Relaxed structures from a DFT study of a C vacancy near the interface of Al2O3 on 4H-SiC(0001)

They can include metastable forms and reference structures, such as a clean host or a free molecule. Learned potentials proposed many of the starting structures, and made any amorphous part.

A periodic cell (Al50C74H4O81Si75, charge +3, net moment 1 μB), relaxed in r2SCAN:
284
Lattice="11.0974 0 0 -0.4268 11.0892 0 0.2194 0.2714 24.2736" pbc="T T T"
C 8.17 0.792 0.126
C 10.317 3.075 0.236
C 7.306 3.741 0.219
C 4.273 4.432 0.179
C 6.475 6.65 0.233
C 0.433 8.2 0.211
C 5.576 9.622 0.185
C 0.053 0.086 0.292
C 5.166 1.514 0.315
C 3.425 7.504 0.295
C 8.67 8.909 0.265
C 2.584 10.469 0.294
C 2.204 2.33 0.378
C 1.284 5.231 0.385
C 9.453 5.975 0.43
Si 6.476 0.262 0.798
Si 8.597 2.517 0.793
Si 5.6 3.267 0.841
Si 4.732 6.182 0.77
Si 6.883 8.396 0.788
Si 8.993 10.681 0.849
Si 0.451 1.837 0.884
Si 7.723 5.445 0.902
Si 1.697 7.01 0.869
Si 3.917 9.203 0.906
Si 0.866 9.894 0.879
Si 3.485 1.071 0.981
Si 2.631 4.051 1
Si 9.907 7.695 0.986
Si 10.697 4.738 1.057
C 6.462 0.304 2.724
C 8.592 2.528 2.73
C 4.73 6.228 2.713
C 6.9 8.443 2.714
C 3.467 1.067 2.829
C 0.485 1.81 2.782
C 5.596 3.275 2.753
C 7.726 5.476 2.793
C 1.743 6.972 2.781
C 9.874 7.711 2.845
C 3.885 9.21 2.782
C 0.907 9.931 2.777
C 9.017 10.675 2.753
C 2.612 4.031 2.851
C 10.71 4.747 2.89
Si 5.181 7.953 3.349
Si 1.75 0.567 3.405
Si 9.861 1.312 3.384
Si 6.885 2.036 3.359
Si 3.908 2.799 3.429
Si 8.989 4.241 3.428
Si 6.013 5.001 3.383
Si 3.041 5.766 3.408
Si 8.152 7.21 3.397
Si 2.181 8.698 3.397
Si 10.291 9.449 3.401
Si 7.308 10.17 3.363
Si 4.339 10.92 3.402
Si 0.905 3.52 3.454
Si 0.053 6.484 3.451
C 1.755 0.575 5.305
C 9.864 1.32 5.294
C 6.877 2.048 5.279
C 3.898 2.798 5.322
C 0.909 3.529 5.338
C 9.002 4.262 5.324
C 6.017 5.011 5.291
C 3.04 5.758 5.315
C 0.052 6.488 5.338
C 8.151 7.225 5.303
C 5.173 7.962 5.268
C 2.185 8.704 5.302
C 10.292 9.455 5.3
C 7.302 10.178 5.273
C 4.322 10.927 5.296
Si 6.455 0.325 5.9
Si 3.468 1.07 5.91
Si 0.474 1.806 5.918
Si 8.573 2.541 5.919
Si 5.61 3.289 5.915
Si 2.617 4.03 5.932
Si 10.715 4.757 5.934
Si 7.723 5.5 5.918
Si 4.752 6.244 5.911
Si 1.761 6.981 5.915
Si 9.858 7.727 5.896
Si 6.871 8.461 5.901
Si 3.901 9.2 5.895
Si 0.905 9.94 5.889
Si 9.001 10.685 5.892
C 6.444 0.327 7.797
C 3.462 1.079 7.807
C 0.48 1.812 7.813
C 8.571 2.55 7.822
C 5.61 3.3 7.817
C 2.615 4.038 7.833
C 10.718 4.766 7.833
C 7.735 5.516 7.816
C 4.75 6.248 7.812
C 1.757 6.985 7.842
C 9.863 7.738 7.811
C 6.868 8.465 7.802
C 3.896 9.207 7.802
C 0.906 9.939 7.809
C 8.998 10.689 7.788
Si 0.47 8.219 8.297
Si 8.135 0.823 8.425
Si 5.179 1.572 8.418
Si 2.189 2.312 8.439
Si 10.28 3.032 8.431
Si 4.329 4.524 8.447
Si 9.438 6.008 8.429
Si 6.457 6.741 8.446
Si 3.486 7.487 8.416
Si 8.564 8.971 8.405
Si 5.601 9.7 8.445
Si 2.624 10.447 8.402
Si 10.704 11.178 8.382
Si 7.309 3.805 8.46
Si 1.327 5.248 8.453
O 0.493 8.239 10.212
C 8.118 0.816 10.328
C 5.173 1.581 10.297
C 10.275 3.028 10.322
C 9.471 6.048 10.316
C 6.458 6.744 10.343
C 3.463 7.501 10.308
C 8.572 8.981 10.291
C 2.613 10.446 10.322
C 10.698 11.158 10.274
C 2.191 2.326 10.363
C 7.322 3.83 10.399
C 4.326 4.522 10.364
C 1.32 5.278 10.388
C 5.589 9.697 10.37
Si 3.487 1.106 10.944
Si 0.473 1.811 10.906
Si 8.562 2.531 10.901
Si 4.762 6.254 10.949
Si 1.83 6.958 10.924
Si 0.907 10.019 10.867
Si 8.977 10.696 10.898
Si 6.408 0.338 10.981
Si 5.615 3.289 10.956
Si 2.63 4.044 10.981
Si 10.686 4.761 10.971
Si 7.763 5.575 11.041
Si 9.713 7.737 10.974
Si 6.855 8.456 11.006
Si 3.891 9.206 10.951
H 0.493 1.696 12.379
H 4.701 6.275 12.439
O 10.555 4.695 12.547
O 1.682 7.287 12.462
O 9.082 10.744 12.536
O 6.222 0.413 12.62
O 3.601 1.138 12.609
O 8.461 2.423 12.562
O 5.589 3.155 12.636
O 9.838 7.995 12.554
O 6.934 8.337 12.604
O 3.751 9.284 12.604
O 2.779 4.019 12.676
O 7.977 5.772 12.664
Al 3.996 2.766 13.57
Al 8.002 7.379 13.628
Al 4.333 10.917 13.602
Al 6.929 2.298 13.714
Al 9.361 4.092 13.699
Al 2.308 8.473 13.658
Al 10.017 9.498 13.698
Al 9.543 1.083 13.769
Al 2.623 5.164 14.141
O 10.333 2.628 14.153
O 0.685 9.17 14.17
O 10.371 11.132 14.491
O 7.958 1.014 14.612
O 5.037 1.682 14.602
O 7.711 3.746 14.564
O 2.897 6.921 14.635
O 8.708 8.792 14.648
O 2.883 10.109 14.642
O 3.976 4.195 14.818
O 1.992 1.545 14.857
Al 1.053 10.899 14.852
O 1.246 4.446 15.032
O 9.716 5.242 15.04
Al 0.696 2.69 15.108
O 5.303 10.321 15.148
O 7.524 6.775 15.274
Al 7.888 5.089 15.757
Al 6.734 11.157 15.822
Al 0.082 5.461 15.974
Al 3.947 9.555 16.091
Al 4.747 1.351 16.309
Al 8.123 8.337 16.288
O 0.902 6.949 16.387
Al 2.831 7.121 16.433
Al 4.461 4.343 16.512
O 0.577 10.534 16.619
O 10.966 2.336 16.675
O 6.248 4.341 16.783
O 4.539 7.911 16.796
O 2.323 8.823 16.824
O 6.418 1.379 16.881
Al 0.37 8.586 16.87
O 7.413 9.99 16.937
O 3.558 11.042 17.037
O 4.054 2.731 17.19
O 3.2 5.497 17.234
O 9.694 8.435 17.181
O 8.886 5.025 17.319
Al 0.24 0.865 17.572
O 0.34 4.734 17.638
Al 6.872 2.907 17.745
O 7.287 7.403 17.74
Al 10.052 3.541 17.788
Al 2.005 10.432 17.81
O 8.551 2.584 18.102
Al 5.615 7.721 18.224
O 1.883 1.037 18.3
Al 8.627 6.417 18.395
Al 1.88 5.113 18.459
Al 3.271 2.078 18.642
O 9.685 11.169 18.581
O 0.565 8.968 18.663
Al 7.109 10.268 18.718
O 5.523 9.436 18.864
Al 9.872 9.047 19.068
O 2.359 3.514 19.225
O 10.644 2.592 19.254
O 2.696 9.94 19.318
Al 9.159 1.42 19.421
O 6.147 3.423 19.371
O 9.806 7.195 19.434
O 7.367 0.779 19.548
O 4.595 1.142 19.493
O 5.337 6.417 19.522
O 1.705 6.411 19.677
O 8.156 9.252 19.651
Al 4.301 10.421 19.686
O 8.118 5.457 19.788
Al 1.793 8.39 19.87
Al 6.456 5.079 19.975
Al 0.991 2.828 20.171
Al 5.907 2.016 20.484
O 3.376 8.11 20.641
O 10.194 9.664 20.943
O 1.535 1.334 21.017
Al 9.434 6.258 20.95
Al 4.427 6.873 21.089
O 9.626 1.127 21.208
O 0.671 4.184 21.206
Al 1.515 5.804 21.449
Al 8.502 9.161 21.448
O 4.51 10.306 21.441
O 1.364 9.116 21.528
Al 10.739 11.315 21.492
O 4.419 2.539 21.605
O 3.418 5.451 21.607
O -0.057 6.845 21.731
O 8.292 7.369 21.743
O 7.209 2.322 21.794
O 6.429 5.125 21.803
O 5.738 7.866 21.854
O 9.251 4.678 22.03
O 7.265 10.35 21.983
Al 2.98 1.428 22.14
Al 3.024 9.327 22.071
Al 8.265 0.93 22.392
Al 7.657 3.94 22.529
Al 0.003 8.509 22.54
Al 5.75 9.585 22.498
Al 3.945 4.053 22.624
Al 6.881 6.767 22.584
Al 10.842 4.202 22.757
O 2.767 10.956 23.046
O 0.413 0.378 23.14
O 3.527 8.03 23.138
O 9.375 9.157 23.125
O 2.597 2.817 23.174
O 1.226 5.258 23.233
H 5.36 1.778 23.495
H 9.723 6.293 23.616

A periodic cell (Al50C74H4O81Si75, charge +3, net moment 1 μB), relaxed in r2SCAN:
284
Lattice="11.0974 0 0 -0.4268 11.0892 0 0.2194 0.2714 24.2736" pbc="T T T"
C 8.172 0.803 0.118
C 10.315 3.084 0.231
C 7.306 3.749 0.22
C 4.274 4.439 0.177
C 6.475 6.656 0.235
C 0.431 8.206 0.211
C 5.579 9.63 0.183
C 0.051 0.095 0.283
C 5.17 1.522 0.307
C 3.424 7.51 0.283
C 8.669 8.916 0.267
C 2.582 10.478 0.284
C 2.204 2.338 0.368
C 1.284 5.237 0.385
C 9.45 5.981 0.431
Si 6.479 0.271 0.792
Si 8.597 2.525 0.79
Si 5.601 3.274 0.838
Si 4.732 6.187 0.765
Si 6.883 8.401 0.787
Si 8.992 10.69 0.842
Si 0.449 1.845 0.872
Si 7.722 5.451 0.903
Si 1.697 7.015 0.863
Si 3.919 9.209 0.894
Si 0.865 9.901 0.869
Si 3.488 1.078 0.968
Si 2.63 4.057 0.995
Si 9.906 7.7 0.984
Si 10.695 4.744 1.054
C 6.463 0.307 2.719
C 8.591 2.531 2.729
C 4.73 6.23 2.712
C 6.9 8.444 2.713
C 9.014 10.679 2.747
C 3.472 1.072 2.815
C 0.482 1.818 2.77
C 5.598 3.278 2.752
C 2.612 4.033 2.847
C 7.726 5.478 2.796
C 1.744 6.973 2.776
C 9.874 7.712 2.843
C 3.888 9.21 2.772
C 0.908 9.937 2.768
C 10.708 4.75 2.888
Si 5.183 7.952 3.346
Si 1.753 0.58 3.378
Si 9.86 1.314 3.378
Si 6.885 2.037 3.357
Si 3.91 2.803 3.423
Si 0.904 3.525 3.448
Si 8.988 4.242 3.43
Si 6.013 5.003 3.386
Si 3.043 5.767 3.404
Si 0.053 6.485 3.447
Si 8.152 7.21 3.396
Si 2.185 8.699 3.381
Si 10.288 9.452 3.387
Si 7.307 10.17 3.359
Si 4.34 10.92 3.393
C 1.761 0.598 5.27
C 9.862 1.315 5.289
C 6.876 2.042 5.278
C 3.9 2.801 5.315
C 0.907 3.533 5.333
C 9.002 4.257 5.327
C 6.019 5.009 5.298
C 3.043 5.756 5.313
C 0.052 6.485 5.336
C 8.152 7.221 5.304
C 5.178 7.955 5.268
C 2.188 8.703 5.286
C 10.292 9.456 5.285
C 7.3 10.171 5.269
C 4.322 10.92 5.29
Si 0.913 9.962 5.816
Si 6.455 0.317 5.899
Si 3.474 1.073 5.892
Si 0.471 1.81 5.903
Si 8.572 2.534 5.92
Si 5.612 3.284 5.917
Si 2.615 4.028 5.932
Si 10.712 4.755 5.94
Si 7.726 5.496 5.927
Si 4.751 6.241 5.921
Si 1.763 6.978 5.903
Si 9.858 7.725 5.884
Si 6.875 8.454 5.909
Si 3.907 9.188 5.888
Si 8.995 10.678 5.885
C 0.931 10.017 7.715
C 6.441 0.308 7.797
C 3.474 1.082 7.788
C 0.475 1.816 7.798
C 8.569 2.533 7.824
C 5.613 3.289 7.818
C 2.609 4.032 7.834
C 10.714 4.76 7.842
C 7.742 5.508 7.827
C 4.743 6.239 7.828
C 1.755 6.984 7.836
C 9.869 7.737 7.806
C 6.876 8.449 7.817
C 3.901 9.181 7.798
C 8.989 10.669 7.782
Si 0.49 8.281 8.177
Si 11.108 0.105 8.34
Si 8.13 0.803 8.428
Si 5.184 1.559 8.419
Si 2.188 2.297 8.429
Si 10.276 3.021 8.435
Si 4.327 4.507 8.45
Si 3.466 7.466 8.447
Si 8.576 8.947 8.435
Si 2.664 10.451 8.358
Si 7.311 3.791 8.466
Si 1.318 5.247 8.465
Si 9.447 6.007 8.452
Si 6.456 6.723 8.46
Si 5.604 9.676 8.452
C 10.706 11.058 10.248
C 8.115 0.765 10.332
C 5.154 1.527 10.298
C 2.184 2.263 10.344
C 10.278 2.955 10.329
C 9.477 6.012 10.341
C 8.609 8.912 10.336
Si 0.861 9.723 10.302
C 2.583 10.362 10.295
C 7.316 3.786 10.399
C 4.318 4.478 10.359
C 1.308 5.218 10.391
C 6.449 6.705 10.353
C 3.409 7.443 10.361
C 5.578 9.648 10.376
Si 3.457 1.035 10.945
Si 0.487 1.716 10.897
Si 8.554 2.485 10.904
Si 3.872 9.15 10.95
Si 8.981 10.641 10.895
Si 6.395 0.291 10.989
Si 5.604 3.242 10.958
Si 2.622 3.977 10.969
Si 10.679 4.696 10.968
Si 4.755 6.203 10.965
O 0.494 8.112 10.997
Si 6.853 8.41 11.027
Si 7.757 5.533 11.059
Si 1.818 6.829 11.098
Si 9.759 7.667 11.104
H 0.505 1.594 12.368
O 10.55 4.685 12.545
H 4.723 6.206 12.455
O 9.119 10.733 12.532
O 6.205 0.365 12.622
O 3.584 1.08 12.605
O 8.448 2.397 12.563
O 5.575 3.126 12.635
O 2.759 3.954 12.645
O 6.888 8.306 12.626
O 3.699 9.243 12.6
O 7.953 5.721 12.68
O 1.965 6.779 12.716
O 9.66 7.888 12.71
Al 3.944 2.79 13.58
Al 8.02 7.396 13.638
Al 4.317 10.93 13.619
Al 6.925 2.313 13.722
Al 9.35 4.103 13.699
Al 2.387 8.435 13.707
Al 9.982 9.51 13.715
Al 9.547 1.085 13.781
O 0.74 9.266 13.83
Al 2.598 5.344 13.983
O 10.342 2.634 14.132
O 10.362 11.123 14.529
O 7.954 1.019 14.61
O 5 1.692 14.597
O 7.713 3.745 14.574
O 8.659 8.88 14.697
O 2.885 10.086 14.686
O 1.994 1.572 14.803
O 3.938 4.285 14.755
O 3.026 7.044 14.761
Al 1.072 10.912 14.778
O 1.267 4.523 14.958
O 9.72 5.235 15.049
Al 0.724 2.756 15.063
O 5.301 10.339 15.16
O 7.558 6.797 15.289
Al 7.885 5.104 15.759
Al 6.736 11.17 15.83
Al 0.112 5.5 15.93
Al 3.968 9.562 16.127
Al 4.744 1.372 16.308
O 0.891 7.014 16.33
Al 8.115 8.37 16.317
Al 4.432 4.38 16.451
Al 2.876 7.157 16.51
O 11.001 2.379 16.646
O 0.607 10.509 16.572
O 6.226 4.366 16.75
O 6.413 1.409 16.87
O 4.572 7.954 16.865
Al 0.371 8.596 16.942
O 2.344 8.831 16.928
O 7.399 10.021 16.971
O 3.572 11.062 17.055
O 4.03 2.763 17.153
O 9.692 8.467 17.209
O 8.865 5.041 17.327
O 3.201 5.522 17.261
Al 0.243 0.864 17.489
O 0.347 4.783 17.602
Al 6.874 2.946 17.717
Al 10.057 3.576 17.754
O 7.293 7.43 17.766
Al 2.017 10.462 17.815
O 8.556 2.596 18.045
O 1.87 1.063 18.253
Al 5.635 7.759 18.279
Al 8.626 6.429 18.402
Al 1.876 5.13 18.461
Al 3.259 2.107 18.612
O 9.7 11.22 18.553
O 0.551 8.995 18.701
Al 7.103 10.314 18.741
O 5.526 9.477 18.91
Al 9.862 9.062 19.084
O 2.346 3.531 19.217
O 10.616 2.674 19.254
Al 9.172 1.469 19.392
O 6.158 3.453 19.355
O 9.801 7.213 19.445
O 2.664 10.013 19.363
O 4.589 1.181 19.481
O 7.37 0.831 19.552
O 5.345 6.444 19.552
O 1.704 6.435 19.681
O 8.156 9.293 19.663
Al 4.287 10.46 19.698
O 8.12 5.473 19.8
Al 1.799 8.42 19.878
Al 6.456 5.099 19.981
Al 0.976 2.85 20.16
Al 5.919 2.043 20.463
O 3.399 8.152 20.616
O 1.529 1.356 21.003
Al 9.429 6.271 20.956
O 10.197 9.684 20.951
Al 4.421 6.904 21.108
O 9.63 1.156 21.189
O 0.675 4.201 21.208
Al 11.163 0.251 21.48
Al 1.509 5.822 21.451
O 1.369 9.103 21.541
Al 8.504 9.182 21.457
O 4.512 10.344 21.454
O 4.424 2.564 21.598
O 3.412 5.477 21.613
O 11.031 6.852 21.739
O 8.288 7.389 21.744
O 7.209 2.348 21.792
O 6.426 5.143 21.811
O 5.74 7.895 21.866
O 9.248 4.694 22.037
O 7.27 10.378 21.983
Al 2.984 1.449 22.12
Al 3.027 9.35 22.067
Al 8.271 0.959 22.377
Al 7.655 3.959 22.531
Al 0 8.517 22.542
Al 5.758 9.614 22.495
Al 3.945 4.07 22.617
Al 6.88 6.786 22.586
Al 10.84 4.215 22.753
O 2.753 10.974 23.037
O 0.4 0.388 23.132
O 3.52 8.032 23.123
O 9.375 9.164 23.128
O 2.598 2.83 23.166
O 1.223 5.268 23.235
H 5.369 1.79 23.487
H 9.718 6.299 23.616

A periodic cell (Al50C74H4O81Si75, charge +1, net moment 1 μB), relaxed in r2SCAN:
284
Lattice="11.0974 0 0 -0.4268 11.0892 0 0.2194 0.2714 24.2736" pbc="T T T"
C 8.174 0.814 0.116
C 10.317 3.097 0.225
C 7.309 3.763 0.217
C 4.276 4.452 0.173
C 6.476 6.668 0.233
C 0.432 8.217 0.207
C 5.581 9.641 0.18
C 0.053 0.106 0.279
C 5.173 1.535 0.3
C 3.425 7.52 0.281
C 8.672 8.927 0.264
C 2.583 10.489 0.28
C 2.205 2.35 0.364
C 1.285 5.25 0.381
C 9.451 5.995 0.426
Si 6.48 0.283 0.795
Si 8.599 2.538 0.793
Si 5.603 3.287 0.841
Si 4.733 6.2 0.773
Si 6.886 8.413 0.794
Si 8.995 10.7 0.847
Si 0.45 1.858 0.872
Si 7.725 5.465 0.91
Si 1.697 7.028 0.87
Si 3.919 9.219 0.898
Si 0.866 9.912 0.874
Si 3.491 1.091 0.964
Si 2.631 4.071 0.996
Si 9.908 7.712 0.99
Si 10.696 4.759 1.056
C 6.465 0.32 2.714
C 8.593 2.546 2.724
C 5.601 3.294 2.746
C 4.729 6.245 2.711
C 6.904 8.457 2.713
C 9.017 10.691 2.743
C 3.476 1.088 2.803
C 0.482 1.835 2.759
C 2.613 4.053 2.841
C 7.728 5.495 2.796
C 1.743 6.989 2.773
C 9.877 7.727 2.84
C 3.888 9.223 2.768
C 0.91 9.951 2.761
C 10.709 4.77 2.884
Si 1.756 0.599 3.377
Si 9.863 1.327 3.381
Si 6.887 2.051 3.36
Si 3.91 2.82 3.421
Si 0.905 3.543 3.449
Si 8.991 4.258 3.436
Si 6.014 5.02 3.392
Si 3.039 5.787 3.419
Si 8.16 7.228 3.415
Si 5.185 7.968 3.356
Si 2.184 8.713 3.395
Si 10.291 9.464 3.401
Si 7.309 10.184 3.366
Si 4.34 10.934 3.396
Si 0.055 6.505 3.465
C 1.765 0.622 5.244
C 9.864 1.329 5.282
C 6.877 2.056 5.272
C 3.903 2.823 5.301
C 0.907 3.557 5.322
C 9.004 4.273 5.325
C 6.019 5.029 5.294
C 3.034 5.785 5.319
C 0.054 6.507 5.344
C 8.167 7.241 5.315
C 5.182 7.972 5.268
C 2.188 8.72 5.284
C 10.296 9.472 5.282
C 7.302 10.186 5.265
C 4.323 10.934 5.283
Si 0.917 9.99 5.839
Si 6.455 0.328 5.901
Si 3.47 1.093 5.885
Si 0.48 1.83 5.895
Si 8.576 2.547 5.922
Si 5.612 3.301 5.915
Si 2.616 4.052 5.932
Si 7.729 5.516 5.933
Si 4.745 6.26 5.93
Si 9.88 7.751 5.944
Si 6.881 8.469 5.922
Si 3.901 9.201 5.901
Si 9.002 10.686 5.894
Si 10.715 4.779 5.95
Si 1.75 7.013 5.96
C 0.936 10.053 7.666
C 6.443 0.318 7.792
C 3.48 1.106 7.764
C 0.479 1.846 7.772
C 8.57 2.542 7.816
C 5.615 3.303 7.807
C 2.612 4.051 7.821
C 10.713 4.779 7.841
C 7.741 5.523 7.82
C 4.739 6.256 7.829
C 9.9 7.764 7.845
C 6.88 8.464 7.823
C 3.895 9.193 7.797
C 8.994 10.678 7.778
C 1.733 7.023 7.871
Si 11.133 0.123 8.329
Si 8.138 0.804 8.425
Si 5.182 1.57 8.409
Si 2.191 2.31 8.413
Si 10.281 3.037 8.426
Si 4.326 4.521 8.444
Si 0.519 8.408 8.428
Si 2.64 10.475 8.357
Si 7.313 3.802 8.457
Si 1.321 5.268 8.476
Si 9.446 6.032 8.467
Si 6.453 6.736 8.46
Si 3.442 7.477 8.465
Si 8.595 8.947 8.458
Si 5.595 9.683 8.454
C 10.689 11.15 10.196
C 8.115 0.754 10.329
C 5.166 1.54 10.287
C 2.196 2.248 10.323
C 10.266 2.964 10.313
C 9.412 5.953 10.342
C 6.436 6.706 10.347
C 2.623 10.42 10.256
C 7.306 3.773 10.384
C 4.32 4.478 10.351
C 1.319 5.127 10.387
C 3.369 7.434 10.38
C 8.636 8.89 10.361
C 5.571 9.644 10.375
Si 0.851 9.782 10.479
Si 3.471 1.029 10.916
Si 0.478 1.732 10.864
Si 8.555 2.477 10.884
Si 5.608 3.243 10.932
Si 2.628 3.937 10.948
Si 3.834 9.16 10.931
Si 9.02 10.638 10.874
Si 6.397 0.289 10.973
Si 10.661 4.681 10.954
Si 7.729 5.513 11.047
Si 4.737 6.215 10.959
Si 6.858 8.413 11.022
Si 1.765 6.732 11.123
O 0.359 7.587 11.139
Si 9.79 7.574 11.141
H 0.509 1.626 12.341
H 4.742 6.187 12.449
O 10.536 4.667 12.54
O 9.126 10.722 12.522
O 6.21 0.376 12.617
O 3.602 1.09 12.594
O 8.46 2.401 12.556
O 5.602 3.127 12.615
O 2.783 3.911 12.636
O 6.823 8.301 12.627
O 3.681 9.249 12.6
O 7.897 5.704 12.678
O 2.074 6.676 12.741
O 9.566 7.863 12.749
Al 3.994 2.792 13.533
Al 7.967 7.393 13.615
Al 4.296 10.904 13.572
Al 6.928 2.277 13.694
Al 9.352 4.051 13.681
Al 2.372 8.382 13.694
Al 9.961 9.458 13.708
Al 9.565 1.046 13.754
Al 2.63 5.324 13.957
O 0.702 9.115 14.033
O 10.352 2.594 14.132
O 10.373 11.08 14.512
O 7.97 0.997 14.599
O 5.025 1.709 14.588
O 7.719 3.711 14.58
O 3.966 4.282 14.741
O 8.585 8.925 14.7
O 2.869 10.089 14.674
O 3.049 7.043 14.791
Al 1.061 10.857 14.792
O 1.98 1.513 14.859
O 1.297 4.489 14.959
Al 0.734 2.723 15.055
O 9.741 5.172 15.059
O 5.284 10.337 15.149
O 7.586 6.779 15.291
Al 7.917 5.081 15.736
Al 6.738 11.146 15.805
Al 0.141 5.464 15.917
Al 3.948 9.556 16.101
Al 4.745 1.353 16.28
Al 8.109 8.365 16.305
Al 4.441 4.366 16.435
O 0.909 6.971 16.378
Al 2.876 7.146 16.521
O 10.992 2.369 16.647
O 0.595 10.5 16.596
O 6.228 4.355 16.753
O 6.413 1.388 16.865
O 4.567 7.961 16.882
Al 0.377 8.584 16.902
O 2.337 8.828 16.92
O 7.386 10.015 16.978
O 4.037 2.748 17.142
O 3.57 11.053 17.056
O 9.693 8.456 17.194
O 8.864 5.03 17.331
O 3.218 5.507 17.27
Al 0.244 0.856 17.479
O 0.353 4.756 17.604
Al 6.869 2.931 17.7
Al 10.054 3.566 17.744
O 7.29 7.428 17.767
Al 2.013 10.454 17.811
O 8.551 2.587 18.046
O 1.868 1.059 18.259
Al 5.635 7.761 18.281
Al 8.624 6.423 18.39
Al 1.88 5.124 18.45
Al 3.261 2.099 18.597
O 9.701 11.221 18.553
O 0.551 8.975 18.688
Al 7.099 10.315 18.738
O 5.529 9.473 18.927
Al 9.864 9.055 19.065
O 2.351 3.524 19.214
O 10.608 2.677 19.26
Al 9.171 1.468 19.389
O 6.159 3.448 19.351
O 9.795 7.21 19.436
O 2.659 10.01 19.363
O 4.587 1.178 19.483
O 7.366 0.83 19.557
O 5.346 6.444 19.554
O 1.705 6.426 19.677
O 8.161 9.297 19.656
Al 4.282 10.458 19.694
O 8.117 5.475 19.796
Al 1.795 8.414 19.871
Al 6.455 5.095 19.975
Al 0.977 2.851 20.152
Al 5.922 2.041 20.459
O 3.396 8.148 20.611
Al 9.425 6.274 20.948
O 10.2 9.687 20.943
O 1.527 1.359 21.002
Al 4.423 6.906 21.109
O 9.626 1.153 21.186
O 0.678 4.2 21.206
Al 1.511 5.822 21.446
Al 11.161 0.252 21.477
O 1.369 9.098 21.536
Al 8.508 9.188 21.451
O 4.511 10.341 21.451
O 4.427 2.567 21.596
O 3.415 5.478 21.608
O 11.029 6.855 21.729
O 8.286 7.394 21.736
O 7.212 2.352 21.789
O 6.429 5.147 21.806
O 5.742 7.898 21.863
O 9.25 4.699 22.029
O 7.27 10.38 21.978
Al 2.982 1.457 22.118
Al 3.024 9.352 22.065
Al 8.272 0.962 22.381
Al 7.658 3.964 22.532
Al 0 8.518 22.545
Al 5.757 9.617 22.498
Al 3.949 4.075 22.62
Al 6.882 6.791 22.588
Al 10.842 4.226 22.753
O 2.748 10.98 23.027
O 0.394 0.394 23.126
O 3.523 8.036 23.118
O 9.374 9.168 23.122
O 2.597 2.841 23.157
O 1.224 5.282 23.227
H 5.378 1.803 23.479
H 9.716 6.312 23.612
